First-principles data

GGA-PBEsol gives the (11-20) surface of GaAlN2 (space group R3m) (7.8 Å film) a calculated band gap Eg of 1.9 eV.

GGA-PBE predicts that a Cl_{O} center (5-fold site) in BaBe₃O₄ (barium beryllium oxide) (space group P6̄2c, #190) (1 in 32) has a lattice constant a of 4.693 Å, a cell parameter along the c axis of 9.477 Å, a mean distance between the dopant and its 2 nearest neighbours of 2.088 Å and a change in average atomic volume of 2.657 %.

GGA-PBEsol gives a Vac_{O} (q = 0) center (2-fold site) in Ag₂O₃ (silver oxide) (space group Fdd2, #43) (30-atom cell) an average outward displacement of the defect's nearest neighbors of -0.135 Å and a greatest distance moved by any host atom of 0.167 Å.

SevenNet-0 (machine-learned potential) predicts that PdNiGeSi (space group Pmn2₁, #31) (remark: doubtful: it relaxed to a cell whose proportions differ from the given one's by over 8%) has a lowest optical phonon frequency at Γ (imaginary shown as negative) of 72.05 cm^-1.

GGA-PBE predicts that a Co_{Mg} (q = 0) center in Mg₂CoO₄ (magnesium cobalt oxide) (space group Fd3̄m, #227) (28-atom cell) (remark: doubtful) has a M_tot per cell of 0.010 Bohr magnetons and a maximum atom-resolved spin moment of 2.958 Bohr magnetons.

GGA-PBE predicts that the L12 Pd₃Fe(111) surface (4.4 Å film) (remark: doubtful: it includes the strain energy of another functional's geometry) has a specific surface energy of 1.5 J m⁻².

GGA-PBEsol predicts that WMo3N4 (space group P-6m2) has a lattice constant a of 2.833 Å and a cell parameter along the c axis of 11.34 Å.

GGA-PBE predicts that a (111) thin film of Fe-Pt compound Fe₃Pt (about 11 Å thick, with Ru for the outermost Fe) has a DOS within ~0.2 eV of EF of 1.341 states/eV per atom, a spin polarisation near the Fermi level of 9.51 % and a maximum atom-resolved spin moment of 2.567 Bohr magnetons.

GGA-PBEsol predicts that InBi (space group F-43m) has a lattice constant a of 6.701 Å.

HSE predicts that the α-PbO2-type TiO₂(001) surface (7.3 Å film) has an electron affinity (EA) of 4.0 eV. When TiO2 (phase not stated) is measured, the electron affinity is 4.2 eV (approximate, solar cell photoanode).

PBE+D3(BJ) gives a nanosheet of ZrNCl (space group R3̄m, #166) (3 layers) an ionization potential of 6.6 eV.

GGA-PBEsol predicts that an Y_{Sr} center in SrCu₄As₂ (strontium copper arsenide) (space group R3̄m, #166) (1 in 4) has a substitution energy of -0.3 eV.

GGA-PBE predicts that the (110) surface of CoCuAl (space group F-43m) (9.8 Å film) has an average nearest-neighbour interatomic distance of 2.374 Å, a z_max − z_min of the slab's atomic positions of 8.247 Å and a shortest nearest-neighbor distance of 2.218 Å.

rev-vdW-DF2 predicts that GeSb₂Se₂Te₂ (space group R3m, #160) (remark: without LO-TO splitting) has a maximum zone-center phonon frequency (no LO-TO splitting) of 181 cm^-1.

GGA-PBEsol gives the (112̄0) surface plane of CdZnTe₂ (cadmium zinc telluride) (space group R3m, #160) (4.4 Å film) an ionization potential of 5.4 eV.

r²SCAN predicts that the (100) surface of NaGa4 (space group I4/mmm) (6.3 Å film) has a workfunction of 3.9 eV.

DFT-LDA gives As substituting for Se (site 2 of 3) in Ti2SSe3 (space group P3m1) (1 in 12) a DOS within ~0.4 eV of EF of 0.352 states/eV per atom.

GGA-PBEsol predicts that a sheet of Hf2Zr2Se5S3 has an electron affinity (EA) of 5.2 eV.

HSEsol gives the (110) surface plane of InP (indium phosphide) (12.5 Å film) a calculated minimum direct band gap of 1.808 eV. In the lab, bulk InP (F-43m) shows a band gap of 1.41 eV (direct).

DFT-LDA gives the (100) surface plane of MgZn₂Te₃ (magnesium zinc telluride) (space group Imm2, #44) (4.4 Å film) an ionization potential of 5.8 eV.

GGA-PBE gives Pb₈C₆SnGe (space group F4̄3m, #216) a calculated band gap Eg of 0.0 eV.

DFT-LDA gives the η2-AlCu(010) surface (4.0 Å film) a DOS within ~0.2 eV of EF of 0.424 states/eV per atom.

PBE+D3 predicts that the alpha-cristobalite SiO₂(001) surface (space group P4₁2₁2, #92) (5.3 Å film) has an ionization potential of 7.5 eV. Experimentally, SiO2 (amorphous) has an ionisation energy of 9.4 eV.

WC predicts that the (112̄0) surface plane of Ir-Pt-Al compound IrPtAl₃ (space group P3m1, #156) (4.2 Å film) has a DOS within ~0.2 eV of EF of 0.734 states/eV per atom.